{"formula": "TaNi3Zn2", "sg": "P4/mmm, tetragonal", "xc": "DFT-r2SCAN", "intraband plasma frequency [eV]": 5.22, "RMS Fermi velocity [×10⁵ m/s]": 5.06, "ρ_0 × λ [×10⁻¹⁶ Ω m²]": 10.0, "minimum plasma energy ħω_p [eV]": 5.03, "maximum Drude plasma frequency [eV]": 5.31, "ρ × λ (best axis) [×10⁻¹⁶ Ω m²]": 9.19}
{"formula": "PtAlSe4", "sg": "P2/m, monoclinic", "xc": "r2SCAN+rVV10", "volume-normalized absorption cross section of a small nanosphere in water (400–700 nm) [μm²/μm³]": 15, "volume-normalized absorption cross section of a small nanosphere in water (700–1350 nm) [μm²/μm³]": 4.8}
{"formula": "Ca4N4Se", "sg": "Pnma", "xc": "DFT-r2SCAN", "mean atoms-in-molecules (AIM) charge on Ca [e]": 1.43, "mean atoms-in-molecules (AIM) charge on N [e]": -1.05, "mean atoms-in-molecules (AIM) charge on Se [e]": -1.53}
{"formula": "CoB", "sg": "Pnma", "xc": "DFT-r2SCAN", "intraband plasma frequency [eV]": 0.71, "RMS Fermi velocity [×10⁵ m/s]": 1.32, "ρ_0 × λ [×10⁻¹⁶ Ω m²]": 143, "minimum plasma energy ħω_p [eV]": 0.68, "maximum Drude plasma frequency [eV]": 0.73, "ρ × λ (best axis) [×10⁻¹⁶ Ω m²]": 142}